compound; system; theory; remark; quadrupole coupling C_Q of ¹⁷O [MHz]
amorphous In-Ga-O with In:Ga = 1:2; "O atom (bonded to 1 In and 2 Ga; 3.60 Å from the defect) at interstitial H (charge +1; as a hydroxyl; nearest metals Ga at 2.4 Å, Ga at 2.5 Å, In at 2.5 Å, Ga at 2.6 Å and In at 2.8 Å)"; LAK on r2SCAN geometries; "such values missed their lab check; a learned potential made the glass"; 4.74